compound & space group & method & remark & result \\
\hline
Ta3Ru & P4/mmm & DFT (PBEsol) & - & resistivity–mean free path product in the basal plane 10.63 10⁻¹⁶ Ω m²; out-of-plane (c-axis) ρλ product 17.57 10⁻¹⁶ Ω m² \\
monoclinic CsTlK$_2$I$_4$ & P2/m & r2SCAN meta-GGA & without LO-TO splitting & top zone-centre optical mode 117 cm^-1 \\
GaMoTi$_2$ & No. 123 & SCAN+rVV10 & - & formation energy from the elements -0.47 eV atom⁻¹ \\
RuLa$_2$NaO$_6$ & No. 12 & BLYP & not the ground state; doubtful: it includes the strain energy of another functional's geometry & formation energy from the elements -2.59 eV atom⁻¹ \\